formula; system; theory; remark; result
H-terminated Ge(100)-(2×1) (one H per dimer atom); "Ru atom (in HO3Ru; bonded to 3 O, and to 2 Ge of the surface) of reacted RuO4 (split into GeHO3Ru (with GeH from the slab, on Ge) and O (on Ge)), adsorption density 0.78 nm⁻²"; r²SCAN ΔSCF on r²SCAN+rVV10 geometries; "not checked against measurements; other products may be lower; less sure for a transition metal in a compound"; initial-state contribution to the ruthenium 3d5/2 chemical shift from ruthenium with 4 bonded oxygen neighbours in RuO4 vapour -4.74 eV
clean (10-10) surface of β-Si3N4; Ru atom (bonded to 10 C, and to Si of the surface) of intact adsorbed RuCp2, adsorption density 0.76 nm⁻²; r²SCAN ΔSCF on r²SCAN+rVV10 geometries; "not checked against measurements; less sure for a transition metal in a compound"; initial-state part of the Ru 3d5/2 shift (relative to Ru bonded to 10 C in gaseous RuCp2) 3.56 eV